{"compound": "C19H16BrP", "space_group": "P21", "method": "hybrid DFT (HSE06)", "computed band gap [eV]": 3.37}
{"compound": "Ag2Co2S6U", "space_group": "C2/m", "method": "DFT (r2SCAN)", "net magnetization [T]": 0.12, "electron spin polarisation at ε_F [%]": 100}
{"compound": "Ag2BaIn4", "space_group": "Cmmm", "method": "DFT (r2SCAN)", "colour parameter L*": 88, "color coordinate a*": 0.00, "yellowness (b*)": 1, "C*_ab": 1}
{"compound": "Ni2P2SrY", "space_group": "P-3m1", "method": "DFT (r2SCAN)", "real part of the relative permittivity at 633 nm": 1.2, "imaginary part of the relative permittivity at 633 nm": 12}